Within TPSS, stishovite (silicon dioxide) (remark: doubtful: it includes the strain energy of another functional's geometry) is found to have a total energy with respect to the P3221 structure of 116.1 meV/atom.